Computed values

With HSE06, we obtain for TlC3ON3 [C2/c] a computed direct band gap of 2.85 eV, a computed Eg (with SOC) of 2.83 eV and a computed min. direct gap (incl. SOC) of 2.83 eV.

With r2SCAN, we obtain for Ca2Au3Ga [Pmm2] a reflectivity for light of wavelength 450 nm of 55 %, a reflectivity for light of wavelength 550 nm of 47 %, a reflectivity for light of wavelength 633 nm of 55 % and a reflectivity for light of wavelength 650 nm of 60 %.

Calculations on In(IO3)3 [P63] with r2SCAN yield an effective mass of electrons of 1.40 m_0.

Calculations on the Ca-La-Au compound CaLaAu2 [P2_1/m, monoclinic] with r2SCAN yield a hyperbolic spectral bandwidth Δ(ħω) of 0.00 eV and a mean interband ε″ (800–2500 nm) of 35.

With HSE06, we obtain for Ag2Ba2NiO2Se2 [I4/mmm, tetragonal] a computed E_gap of 1.52 eV.

With r2SCAN, we obtain for the francium magnesium zinc fluoride Fr2MgZn3F12 [R-3m, rhombohedral] a V/N of 15.3 Å³/atom.

With r2SCAN, we obtain for the Sr-Mg-Zn-Sn compound Sr2MgZn4Sn3 [P-4m2, tetragonal] a color coordinate L* of 79, a redness (a*) of 1, a CIE 1976 b* coordinate of 0.00 and a C* of 1.

With r2SCAN, we obtain for H3O8P2Rb3 [C2/m, monoclinic] a formation energy from the elements of -2.07 eV per atom.

With r2SCAN+U, we obtain for α-PbO2-type manganous fluoride a computed E_gap of 3.71 eV. When MnF2 (phase not stated) is measured, the band gap is 9.9 eV (polymorph uncertain).

Calculations on C6H11N7O4 [P-1, triclinic] with r2SCAN+rVV10 yield an average QTAIM atomic volume of C of 5.3 Å3, an average QTAIM atomic volume of H of 2.5 Å3, an average QTAIM atomic volume of O of 17.6 Å3 and an average QTAIM atomic volume of N of 14.8 Å3.

With r2SCAN, we obtain for the Hf-Bi compound HfBi [P2_13, cubic] a Hf 5d contribution to N(EF) in states per eV per Hf atom of 0.66, a Bi 6s contribution to N(EF) in states per eV per Bi atom of 0.016 and a Bi 6p contribution to N(EF) in states per eV per Bi atom of 0.13.

With r2SCAN, we obtain for the Sc-Au-Zn compound Sc3Au2Zn4 [C2/m, monoclinic] an ε2 at 3 eV excluding the intraband (Drude) term of 8.6 and an ε2 at 5 eV excluding the intraband (Drude) term of 9.8.

Calculations on Cl5IIn6 [C2/m, monoclinic] with r2SCAN+rVV10 yield a formation energy from the elements of -0.86 eV per atom.

Calculations on CaNiCu2 [R-3m] with r2SCAN yield a hyperbolic spectral bandwidth Δ(ħω) of 0.00 eV and a mean interband ε″ (800–2500 nm) of 37.

Calculations on the strontium bismuth copper telluride SrBiCuTe3 [P2_1/m, monoclinic] with r2SCAN+rVV10 yield an absolute value of eQV_zz/h at the bismuth nucleus of 143 MHz, a highest Bi NQR frequency of 23.4 MHz, a Cu-site Vzz of 2.71 ×10²¹ V/m², an electric field gradient asymmetry η at the copper nucleus of 0.14, an absolute value of eQV_zz/h at the copper nucleus of 14.4 MHz and a highest Cu NQR frequency of 7.22 MHz.

With r2SCAN, we obtain for AsRh4Sb3 [Pm, monoclinic] a Rh 4d contribution to N(EF) in states per eV per Rh atom of 0.50, a Sb 5s contribution to N(EF) in states per eV per Sb atom of 0.062, a Sb 5p contribution to N(EF) in states per eV per Sb atom of 0.20, an As 4s contribution to N(EF) in states per eV per As atom of 0.086 and an As 4p contribution to N(EF) in states per eV per As atom of 0.22.

Calculations on GeMg4Pt2Si [P-6m2, hexagonal] with r2SCAN yield a color coordinate L* of 76, a redness (a*) of -1, a CIE 1976 b* coordinate of 2 and a C* of 2.

With r2SCAN+U, we obtain for MgNiSiO4 [Pnma] an n-type DOS effective mass of 12 m_0, a NC (300 K) of 1.1e+21 cm^-3, a CB1–CB2 separation within the CBM spin channel of 0.00 eV, a hole effective mass of 8.8 m_0, a hole density-of-states effective mass of 13 m_0 and a valence-band effective DOS at 300 K of 1.2e+21 cm^-3.

Calculations on Ag4Cl3F2 [C2/c] with r2SCAN yield a ρ × λ (worst axis) of 355 ×10⁻¹⁶ Ω m².

With r2SCAN+U, we obtain for the silver vanadium fluoride AgVF5 [C2/c, monoclinic] a hole effective mass along b of 3.5 m_0 and a c-axis hole effective mass of 3.8 m_0.

With r2SCAN, we obtain for the calcium iridium aluminum silicide CaIrAlSi2 [I-4m2, tetragonal] a N(EF) of 0.25 per eV per atom.

With r2SCAN+rVV10, we obtain for the Ni-Pt-Bi compound NiPtBi4 [P2_1/c, monoclinic] a hyperbolic spectral bandwidth Δ(ħω) of 0.00 eV and a mean interband ε″ (800–2500 nm) of 62.

Calculations on CuAl [P4/mmm] with r2SCAN yield a Cu 3d contribution to N(EF) in states per eV per Cu atom of 0.076 and an Al 3p contribution to N(EF) in states per eV per Al atom of 0.14.

Calculations on the rubidium silver fluoride RbAgF4 [I4/mcm, tetragonal] with r2SCAN yield a hole eff. mass (ab plane) of 4.9 m_0 and a c-axis hole effective mass of 22 m_0.